PET-OMat-S (machine-learned potential) gives Mg2STe in P3m1 (-1% uniaxial strain along [0001]) a softest optical mode frequency at q = 0 (negative if unstable) of 30.44 1/cm.
HSE06 predicts that the lithium zinc gallium oxide LiZn2GaO4 in I-42m has a lattice parameter along the a axis of 4.525 Å, a unit-cell edge length c of 8.889 Å, a crystallographic density D_x of 4.953 g/cm3 and an average nearest-neighbor distance of 1.902 Å.
HSE06 predicts that FeO3Sb in Pm (remark: not the ground state) has a net magnetization of 1.00 μ_B/atom.
DD-PBE0 predicts that CLiN in Pmmn has a computed direct band gap of 8.497 eV.
PBEsol predicts that Zr2MoIn in P4/mmm has a softest optical mode frequency at q = 0 (negative if unstable) of 121.1 1/cm, a basal-plane resistivity due to electron-phonon scattering at room temperature of 29.86 μΩ cm, a 300 K lattice-scattering resistivity along c of 47.47 μΩ cm, an e-ph coupling constant of 0.542 and a mean free path of electrons at room temperature of 5.200 nm.
r2SCAN gives the hafnium scandium boride HfScB4 in P6/mmm (1/1 superlattice) an electronic density of states near the Fermi level (within about 0.4 eV) of 0.205 states/eV per atom, a direction-averaged ω_p of 5.529 eV, a free-carrier plasma energy in the ab plane of 5.549 eV, a c-axis Drude plasma frequency of 5.489 eV, a directionally averaged resistivity–mean free path product of 12.03 10⁻¹⁶ Ω m² and a ρλ perpendicular to the c-axis of 11.68 10⁻¹⁶ Ω m².
r2SCAN gives the Ba-Mg-Hg-Al compound BaMgHg2Al2 in P-3m1 (remark: without LO-TO splitting) a top zone-centre optical mode of 251 1/cm.
r2SCAN-L gives BaPdGe3 in I4mm (at 0.5 GPa) an electronic density of states near the Fermi level (within about 0.2 eV) of 0.412 states/eV per atom.
WC predicts that the lutetium platinum oxide Lu2PtO2 in I4/mmm (remark: doubtful) has an electronic density of states near the Fermi level (within about 0.2 eV) of 0.025 states/eV per atom.
Stillinger-Weber (force field) gives CdSe2Te4Zn5 in P3m1 a bulk modulus of 60 GPa.
M06 predicts that In4P3As in P3m1 has a computed band gap of 1.28 eV.
mBJ gives SrCa3S4 in Cmmm a harmonic average of the effective mass of holes over crystal directions of 0.662 m0.
r2SCAN gives CsSrH2F in P4/mmm a volume per atom of 22.4 Å3/atom.
PET-MAD-S 1.6+D3(BJ) (machine-learned potential) gives InAl3Se4 in P63mc a ΔH_f of -0.76 eV atom⁻¹.
HSE06+D3(BJ) gives Mo3S3Se2Te in P3m1 (ε_[1-100] = -0.8%, uniaxial) an E_strained − E_unstrained of 0.806 meV/atom and a uniaxial normal stress (compression negative) of -1.781 GPa.
HSE06 predicts that Ta2RhRu in P4/mmm (on the lattice of Ta2RhCo) has an electronic density of states near the Fermi level (within about 0.2 eV) of 0.690 states/eV per atom and a Fermi-surface average of v_F of 5.194 10⁵ m/s.